First-principles data

DFT (PBEsol) gives TiNbN2 (space group P4/mmm) (+0.8% uniaxial strain along [001]) (remark: doubtful: the k-mesh, or the interpolation on it, may be too coarse) a density of states within about 0.2 eV of the Fermi level of 0.467 states/eV per atom and a mean Fermi velocity of 7.616 10⁵ m/s. DFT (PBE) gives Al1 O6 Sm2 Ti1 (space group P4/mmm, tetragonal) (at p = 4.5 GPa) a density of states within about 0.2 eV of the Fermi level of 1.472 states/eV per atom, a spin polarisation near the Fermi level of 98.76 % and a largest spin moment on one atom of 5.297 μB. DFT (r2SCAN) predicts that Ni1 P1 Tm1 (space group F-43m, cubic) has a density of states within about 0.2 eV of the Fermi level of 2.781 states/eV per atom, a mean Fermi velocity of 0.379 10⁵ m/s, a spin polarisation near the Fermi level of -95.88 % and a largest spin moment on one atom of 1.704 μB. DFT (PBE) gives Al1 Ni1 (space group R-3m, rhombohedral) (-0.8% strain applied along the [1-100] axis) a density of states within about 0.2 eV of the Fermi level of 0.400 states/eV per atom and a mean Fermi velocity of 6.296 10⁵ m/s. r2SCAN+rVV10 predicts that MgGeSi2P4 (space group I-4) has a density of states within about 0.2 eV of the Fermi level of 0.192 states/eV per atom. DFT (PBE) predicts that Co1 Mn1 Se1 (space group F-43m, cubic) has a density of states within about 0.2 eV of the Fermi level of 0.610 states/eV per atom, a mean Fermi velocity of 2.711 10⁵ m/s, a spin polarisation near the Fermi level of 96.95 % and a largest spin moment on one atom of 3.384 μB. DFT (PBE) predicts that a sheet of NbSeTe has a density of states within about 0.2 eV of the Fermi level of 0.956 states/eV per atom. DFT (PBE) gives Al1 Cu2 Pt1 (space group C2/m, monoclinic) (-2% strain applied along the [100] axis) a density of states within about 0.2 eV of the Fermi level of 0.308 states/eV per atom, a mean Fermi velocity of 8.249 10⁵ m/s, an energy relative to the unstrained cell of 2.023 meV/atom and a uniaxial stress, positive in tension of -2.551 GPa.